According to r2SCAN+D4, SbSCl9 (trichlorosulfonium hexachloroantimonate) in No. 166 has a total magnetic moment per atom of 0.00 Bohr magnetons per atom. At the r2SCAN+rVV10 level, AgScTiSe4 in Imma shows a mean atomic volume of 23.5 A^3/atom. According to r2SCAN, Cu2AuVS4 in No. 111 has a mean atomic volume of 21.1 A^3/atom. According to r2SCAN, PdTiF8 in No. 5 has a volumetric mass density of 4.05 g/cm3, a formation energy with respect to competing phases of 11 meV atom⁻¹ and a cohesion energy of 4.06 eV per atom. At the r2SCAN+rVV10 level, BiCdO2I in No. 12 shows a total magnetic moment per atom of 0.00 Bohr magnetons per atom. At the r2SCAN+rVV10 level, Na2Bi2Al3F17 in No. 12 shows a total magnetic moment per atom of 0.00 Bohr magnetons per atom. At the r2SCAN+U level, Bi4CuCoO8 in No. 81 shows a volumetric mass density of 8.28 g/cm3 and a formation energy with respect to competing phases of 66 meV atom⁻¹. At the r2SCAN+rVV10 level, BaNiSi2O6 in No. 139 shows a mean atomic volume of 13.4 A^3/atom.